Aurivillius-phase SrBi2Ta2O9 (Cmc21), Na on Sr's site; HSE06; shortest Na–O separation, defect charge +1 2.46 Å; Na dopant offset from the lattice site at q = +1 0.14 Å; shortest Na–O separation, defect charge -1 2.54 Å; Na dopant offset from the lattice site at q = -1 0.07 Å